Computed values

Nb in place of one Ti atom 2.2 Å below the TiN(100) surface / rev-vdW-DF2 (remark: this method missed its lab check on pure metals; run without spin, though it may be magnetic) / substitution energy (Nb taken from solid Nb, Ti returned to solid Ti): 1.51 eV
vacancy-compensated Sc-doped Pca2₁ HfO2, Sc on 12.5% of cation sites and vacancies on 3.12% of O sites, (111) film, in-plane biaxial strain 0%, a single quasi-random Hf28Sc4O62 configuration, best (lowest) unconstrained path found for reversing P in 32 f.u. / HSE06 on r2SCAN+rVV10 geometries / calculated band gap (at the transition state): 5.90 eV
bare monoclinic HfO2(-111), N atom (in C2H6N; bonded to 2 C, and to Hf of the surface) of the adsorbed product of the step SiH(NMe2)3 → SiH(NMe2)2* + NMe2*, coverage 0.76 per nm² / PBEsol ΔSCF on r2SCAN+rVV10 geometries (remark: not checked against measurements; the product may have lower forms) / core-level N 1s binding-energy shift (relative to N bonded to 2 C and Si in gaseous SiH(NMe2)3): -1.52 eV
RuOF4 + HI → RuOF3I + HF TS (protolysis, gas phase), on the singlet surface / ωB97X-D3(BJ) / Ru-F distance (breaking bond): 1.97 Å / Ru-F Mayer bond order (breaking bond): 0.59 / H-I distance (breaking bond): 1.68 Å / H-I Mayer bond order (breaking bond): 0.79 / Ru-I distance (forming bond): 2.78 Å / Ru-I Mayer bond order (forming bond): 0.71
amorphous Ni45Al30C25, melt-quenched / r2SCAN on PBEsol geometries (remark: some light atoms bonded to each other; not fully relaxed; a learned potential made the glass) / density of states at the Fermi level: 0.33 states/(eV atom)
wurtzite AlN in #186, H–N defect pair (H_i–N_i), charge +1, C1 symmetry, local vibrational mode: the 2nd highest of 4, a bend or wag of H across its bond to N / HSE06 at r2SCAN's lattice / harmonic wavenumber: 1563 cm-1
gas-phase dissociative ionization e⁻ + GeCl3(hfac) → GeCl2(hfac) + Cl⁺ + 2 e⁻, hfac: hexafluoroacetylacetonato / r2SCAN-D4//ωB97X-D3(BJ) (remark: not checked against measurements) / thermochemical threshold energy at 0 K: 15.82 eV
V(111)/w-AlN(0001)/V(111) capacitor in short circuit, 8 cation planes thick, bcc V strained to fit the film, abrupt single-domain model, planes counted from the interface that the polarization points away from / r2SCAN+rVV10 (remark: not checked against measurements; an electrode reconstructed) / mean cation Bader charge in cation plane 1: 2.39 e / mean cation Bader charge in cation plane 2: 2.40 e / mean cation Bader charge in cation plane 3: 2.40 e / mean cation Bader charge in cation plane 4: 2.40 e / mean cation Bader charge in cation plane 5: 2.40 e / mean cation Bader charge in cation plane 6: 2.40 e
the gas-phase dissociative electron attachment e⁻ + Cr(CO)4(NMe3) → Cr(CO)4⁻ + NMe3 / r2SCAN-D4//ωB97X-D3(BJ) (remark: not checked against measurements) / thermochemical threshold energy at 0 K: -0.44 eV
V_O–2H complex near the Al2O3/4H-SiC(0001) interface, d = 0.8 Å into a-Al2O3 from interface 1, 4H-SiC(0001) Si face / a-Al2O3 / r2SCAN meta-GGA (remark: one site in one model; the same calculation in HSE06 missed its lab check) / transition level above valence band of 4H-SiC (+2/0): 1.37 eV
Mo in Im-3m, Mn-C pair (Mn on Mo's site and interstitial C), 108-site supercell, 3.52 Å apart, sharing 2 host neighbours, C beside 6 Mo / r2SCAN meta-GGA / shortest C-Mo distance: 1.95 Å
SiH4* + Cl* → SiH3* + HCl* on Ir(111) (7.8 Cl/nm² precoverage), lateral cell area: 1.03 nm² / r2SCAN+rVV10//rev-vdW-DF2 (remark: the same calculation in rev-vdW-DF2 missed its lab check on clean surfaces' barriers; a bond is so stretched that an adsorbate may be little more than its pieces; the layer rearranges into a higher form than its reference, and a lower one may exist; an adsorbed state may be short-lived; the search may have missed a lower arrangement of the layer; only an estimate, as no saddle converged; the top lies below the separated reactants or products) / reverse activation barrier from the separately adsorbed products: 0.70 eV
surface obtained by adding 1.2 O atoms per nm² to bare Al(111), recoil ejection of AlO from the surface, AlO incl. shared ligands, outward surface-normal recoil of 11.1 eV (one trajectory), 9 Al-Al and 2 O-Al surface bonds, Al 0.76 Å below the top atom, 0.83 nm² cell, 0 K / r2SCAN molecular dynamics / force pulling the AlO back (at 65.92 fs): 1.82 eV/Å / force pulling the AlO back (at 79.43 fs): 1.38 eV/Å / force pulling the AlO back (at 97.04 fs): 0.63 eV/Å / force pulling the AlO back (at 114.08 fs): 0.17 eV/Å
gaseous NiMe2, name: dimethylnickel / G0W0@ωB97X-D3(BJ)//ωB97X-D3(BJ) (remark: not checked against measurements; a ground state's spin is unsure) / binding energy of occupied level 19 (counted from the highest, with levels of like energy grouped): 13.9 eV / binding energy of occupied level 20 (counted from the highest, with levels of like energy grouped): 21.5 eV
amorphous indium-gallium oxide (1:5 In:Ga), Ga atom (bonded to 4 O; 1.56 Å from the defect) at an O vacancy (charge +2; the missing O was bonded to 3 Ga; nearest metals Ga at 1.6 Å, Ga at 2.0 Å, Ga at 2.1 Å, In at 2.9 Å and Ga at 3.6 Å) / r2SCAN meta-GGA (remark: not checked against measurements; a learned potential made the glass; without the cell's charged background, about 0.2 eV higher per unit of positive charge; with the core hole its sign may differ) / initial-state Ga 1s binding-energy shift (relative to its element's mean in the defect-free film): 0.46 eV / initial-state Ga 1s binding-energy shift (relative to the same atom without the defect): 0.81 eV
clean (0001)-oriented surface of La2O3 in the hexagonal phase, reaction La* + 3 HCl(g) + 2 CO(g) → La vacancy holding 3 H + LaCl3(CO)2(g) at a top La atom (originally bonded to 6 O), A = 1.20 nm² per surface cell / r2SCAN+rVV10 (remark: not checked against measurements; the last uptake includes an O atom's return to its site) / overall reaction energy per atom removed: -1.95 eV
Y-for-Hf substitution at the (010)-plane 180° ferroelectric domain wall in o-phase (Pca2_1) Hf0.5Zr0.5O2, tetragonal-preserving, in-register wall, planar cation ordering alternating along c, -1% biaxial strain normal to the polar direction, q=-1, defect at (0, 0, 0) in non-polar parent coordinates, wall area per defect 53 Å² / PBEsol on r2SCAN+rVV10 geometries (remark: not checked against measurements; uncorrected for its images' field, which can attract the wall) / size of its energy difference between the two domains: 0.000 eV
solid Pd(C8H11O2)2 (C8H11O2 has SMILES CC(=O)C1=C([O-])CCCC1), orthorhombic molecular crystal in Pbca with 4 formula units in the unit cell / rev-vdW-DF2 (remark: this method missed its lab check on differences between like compounds; this functional's sublimation energies depend on the pseudopotentials) / sublimation enthalpy at 298 K: 163.2 kJ/mol
amorphous-phase GeSe2, one CO molecule / rev-vdW-DF2 on r2SCAN+rVV10 geometries (remark: not checked against measurements; a learned potential made the glass; in some cells counted from a lower form of the glass) / solution energy at the lowest site (from the free gas, negative if bound, median over 5 cells): -0.27 eV
amorphous indium-zinc oxide (1:2 In:Zn), Zn atom (bonded to 4 O at 1.89 to 2.09 Å), quenched sample no. 7, free of defects / LAK on r2SCAN geometries (remark: such values missed their lab check; a learned potential made the glass) / quadrupole coupling C_Q of ⁶⁷Zn: -28.9 MHz
rearranged form of amorphous Si3N4 with NH2 and NH, recoil ejection of Si(NH2) from the surface, kick along the outward normal to the group Si(NH2) as a whole, which has 3 Si-N bonds to the surface and whose Si lies 2.25 Å below the highest atom, 1.16 nm² cell at 0 K, one trajectory after a recoil of 15.18 eV, the departing fragment being the kicked atoms with any ligands that hung on them, less any that have broken away / r2SCAN molecular dynamics (remark: a learned potential made the glass) / force pulling the departing fragment back (at 132.42 fs): 3.51 eV/Å / force pulling the departing fragment back (at 186.79 fs): 0.66 eV/Å
low quartz SiO2(10-10) with 7.6 vicinal silanols per square nanometre, etch step (*O)3Si(OH) + HF(g) + H2O(g) → (*O)2SiF(OH) + *OH + H2O(g) (HF breaking the Si-O back bond, with H2O as the proton's relay), 1.31 nm² slab model / transition-state theory on rev-vdW-DF2//r2SCAN+rVV10 (remark: r2SCAN+rVV10 missed its lab check on barriers; a higher saddle may lie on the way) / log10 of the rate constant of crossing the barrier in s⁻¹ (from the adsorbed state, 25 °C): -20.8 / log10 of the rate constant of crossing the barrier in s⁻¹ (from the adsorbed state, 250 °C): -6.7 / log10 of the rate constant of crossing the barrier in s⁻¹ (from the adsorbed state, 600 °C): 0.9
hexagonal GaN, Ca–Mg defect pair (Ca_Ga–Mg_Ga), charge 0, spin 1, about C1 symmetry, nucleus: Ga with 4 N at 1.93 to 1.94 Å, 1.93 Å from the atom with the most spin / r2SCAN on HSE06 geometries / quadrupole coupling eQVzz/h of ⁶⁹Ga: 10.9 MHz / net spin on the atom (in its Voronoi cell): -0.008 electrons
rutile SnO2 in #136, Y at the Sn position (Y_Sn), charge +1, spin 1, about C2v symmetry, nucleus: O with 2 Sn at 2.04 Å and 1 Y at 2.18 Å, 3.01 Å from the atom with the most spin, mean of 2 alike / r2SCAN on HSE06 geometries (remark: in a test radical the isotropic part was over 25% off the all-electron value) / isotropic ¹⁷O hyperfine coupling a: -3.42 MHz / axial ¹⁷O hyperfine coupling b (A∥ = a + 2b): -2.99 MHz